Computed values

Within rVV10+U, Lu4P3Sb (Cmmm, no. 65) is found to have a near-Fermi-level density of states (DOS, window half-width ≈ 0.2 eV) of 0.129 states/eV per atom.